Calculated properties

Compound & Space group & Case & Method & Computed smallest direct gap [eV] & experimental value \\
\hline
Al$_3$P$_2$As & P3m1 & uniaxial ε_[1$\bar{1}$00] = +1.5%, ε$_⊥$ = 0 & HSE & 3.128 & - \\
SiC (carborundum) & Imm2 & - & HSE03 & 2.349 & SiC (3C, F-43m): smallest direct gap = 6.0 eV (298 K) \\
K$_2$TlVSe$_4$ & I$\bar{4}$2m & ε_[001] = -2%, uniaxial & DD-PBE0 & 2.477 & - \\
hexagonal zinc monoselenide & - & under biaxial strain of -4.5% in the (10$\bar{1}$0) plane, other dimensions fixed & HSE & 2.844 & unstrained ZnSe (wurtzite, P63mc): band gap = 2.8 eV \\